DFT results

1. orthorhombic TiMnSi₂ (Pbam, #55): r2SCAN meta-GGA largest atom-resolved magnetic moment 1.83 μ_B, net magnetization 0.00 T, absolute DOS spin polarization at E_F 0.00 %, energy by which FM order is favored over the best competing order -21 meV per magnetic atom